Task: estimate the r2SCAN+rVV10 result for the (100) surface of HfNiGe2 in Pmn21 (3.9 Å film).
Answer: work function φ 5.01 eV

Task: estimate the BEEF-vdW result for Sn3Ge7 in I-4m2, tetragonal.
Answer: density of states within about 0.4 eV of the Fermi energy 0.108 states/eV per atom

Task: estimate the LDA result for a neutral vacant Ti site (3-fold site) in SnTi4N2O in P-6m2, hexagonal (calculated in a cell of 32 atoms).
Answer: density of states within about 0.4 eV of the Fermi energy 0.495 states/eV per atom

Task: estimate the r2SCAN result for Ni replacing Ta in wolframite-type gallium tantalate (substitution level 1/4).
Answer: net spin magnetization integrated over the cell 1 μ_B and maximum site-projected spin moment 0.332 μ_B

Task: estimate the vdW-DF3-opt1 result for the (010) surface of InGaS2 in P21/m (5.5 Å film) (remark: doubtful: it includes the strain energy of another functional's geometry).
Answer: E_surf 0.38 J m-2

Task: estimate the WC result for the Al2Zn2Pd3(0001) surface in R-3m, rhombohedral (film 6.8 angstroms in thickness) (remark: doubtful: it includes the strain energy of another functional's geometry).
Answer: E_surf 1.46 J m-2

Q: What does optB88-vdW give for Pt4S3Se4Te in Cm, monoclinic?
A: The calculated E_gap (HOMO-LUMO) is 0.000 eV.

Task: estimate the HSE06 result for WRuNi2 in I-4m2.
Answer: calculated E_g 0.00 eV